Within r2SCAN+rVV10, HfK₂O₃ (Cmc2₁) is found to have a magnetic moment per atom of 0.00 μB/atom.
Within DFT (r2SCAN), TiKRb₂OF₅ (I4) is found to have a magnetic moment per atom of 0.00 μB/atom.
Within DFT (r2SCAN), ErGeNbO₆ (P312) (remark: 4f moments left out) is found to have a magnetic moment per atom of 0.00 μB/atom.
Within DFT (r2SCAN), BiLaO₃ (P3m1) is found to have a magnetic moment per atom of 0.00 μB/atom.
Within DFT (r2SCAN), PtCa₂H₄ (I4/mmm) is found to have a magnetic moment per atom of 0.00 μB/atom.
Within r2SCAN+rVV10, PdPt2Bi2Te2 (R3m) is found to have a magnetic moment per atom of 0.00 μB/atom.
Zn₄RbSb₃ (P4/mmm) was studied in r2SCAN+rVV10, where its magnetic moment per atom equals 0.00 μB/atom.
Within DFT (r2SCAN), HfPtSi (Pnma) is found to have a magnetic moment per atom of 0.00 μB/atom.